PBEsol run on TiPtCuIn (F-43m) finished: formation energy per atom = -0.48 eV atom⁻¹
LDA run on MnTeF (P3m1), constrained to the MnSeF lattice finished: total magnetic moment per atom = 1.40 μB per atom
HSE06 run on Ba2CaV2O8 (R-3m) finished: calculated band gap = 5.49 eV
PET-OMat-S (machine-learned potential) run on IrRhCu2 (P4mm) (remark: without LO-TO splitting) finished: highest-frequency Γ mode without LO–TO splitting = 240 cm^-1
optB88-vdW run on Y6Co4NiPd (I4/mmm) finished: total magnetic moment per atom = 0.18 μB per atom
HSE06 run on In2Al4N3P3 (P3m1) finished: calculated band gap = 0.32 eV
r²SCAN run on ScIn3 (I4/mmm), constrained to the YIn3 lattice finished: mean nearest-neighbour (NN) spacing = 3.155 Å, avg. NN distance at the Sc site (12 neighbors) = 3.293 Å
PET-MAD-S 1.6 (machine-learned potential) run on Na5H4F (R-3m) finished: c44 = 22.78 GPa, Poisson's ratio (Voigt–Reuss–Hill average) = 0.138, isotropic aggregate V_P = 5.667 km s⁻¹, speed of sound (shear waves, polycrystal) = 3.674 km s⁻¹, Debye temperature from elastic constants = 507.4 K
PBEsol run on NaSr2AcSe4 (P2/m) finished: atomic volume = 29.7 Å³/atom
r²SCAN run on KLi6AsO6 (R-3m) finished: calculated smallest direct gap = 3.662 eV
PBEsol run on MgZn4Se5 (I-4m2), -4.5% biaxial strain in the (001) plane finished: lowest zone-centre optic mode frequency (negative when imaginary) = 40.70 cm^-1, average ε_∞ = 6.845, zero-frequency electronic refractive index (directional average) = 2.616, n_e − n_o = 0.031
LDA run on B2 rhodium aluminide, +1% (111) biaxial strain (remark: without LO-TO splitting) finished: highest-frequency Γ mode without LO–TO splitting = 304 cm^-1
PBEsol run on CaCdOS (P63mc) finished: hole conductivity effective mass (directional harmonic mean) = 0.500 m0, G_Hill = 29.51 GPa, E_Hill = 77.72 GPa, c11 = 113.0 GPa, c12 = 51.71 GPa
r²SCAN run on Sc4HfZrCo6 (I4/mmm) finished: D(E) averaged from about 0.4 eV below to about 0.4 eV above E_F = 0.392 states/eV per atom, spin polarisation of the electronic states near the Fermi level = 37.47 %, ω_max(Γ) of the simulation cell = 292.3 cm^-1, largest local spin magnetic moment μ_spin = 1.171 Bohr magnetons, ΔE_mix vs. P4/mmm Sc2ZrCo3 and P4/mmm Sc2HfCo3 = 0.445 meV/atom
r²SCAN run on CdHgSe2 (Cm) finished: ρ = 6.691 g/cm3, mean nearest-neighbour (NN) spacing = 2.661 Å, cell length a = 16.09 Å, lattice parameter b = 4.361 Å, cell length c = 7.529 Å, lattice parameter β (conventional cell) = 117.8 degrees
TASK run on Ag2CdSiSSe3 (Cm), -1% (001) biaxial strain finished: calculated smallest direct gap = 1.900 eV
r²SCAN run on HfTiGa2 (P4/mmm) finished: calculated band gap = 0.00 eV
LDA run on Zr3TiCo4Si4 (I4mm) (remark: doubtful: it includes the strain energy of another functional's geometry) finished: formation energy per atom = -0.83 eV atom⁻¹
PBEsol run on BeCu2SnTe4 (I-4), -0.8% uniaxial strain along [100] finished: strain energy per atom = 0.242 meV/atom, σ (uniaxial, tension positive) = -0.364 GPa
WC run on Rb3KS2 (P-4m2) finished: calculated band gap = 2.07 eV
r²SCAN run on MgAg2GeS4 (I-4) finished: bulk elastic modulus = 61 GPa
r²SCAN run on TlInCd2F4Cl2 (I4mm), under 4 GPa (remark: doubtful: two programs disagree under PBEsol) finished: static dielectric constant κ = 24.7
LDA run on V2CP2 (C2/m) finished: atomic volume = 11.1 Å³/atom
PBEsol run on Hg2Cu3S3Te2 (R3m) finished: lowest zone-centre optic mode frequency (negative when imaginary) = 17.92 cm^-1